## Ta4Se5S3 (Cm)
rVV10 results
formation enthalpy: -0.87 eV/atom

## MgPt2Ga (P63/mmc)
PET-OMat-S (machine-learned potential) results
formation enthalpy: -0.70 eV/atom

## MgCd4Se2Te3 (Cm)
TM results
remark: doubtful: it includes the strain energy of another functional's geometry
formation enthalpy: -0.51 eV/atom

## In3Al2B3P8 (P222)
MS2 results
formation enthalpy: -0.16 eV/atom

## Sc2Co3CuAu3 (Cm)
r²SCAN results
formation enthalpy: -0.41 eV/atom

## Ag4Cu (C2/c)
r²SCAN+rVV10 results
remark: doubtful: it includes the strain energy of another functional's geometry
formation enthalpy: 0.07 eV/atom

## WMo2Cr (P4mm)
LDA results
remark: doubtful: it includes the strain energy of another functional's geometry
formation enthalpy: 0.08 eV/atom

## Au2AgAl (P4/mmm)
r²SCAN+D3(BJ) results
formation enthalpy: -0.25 eV/atom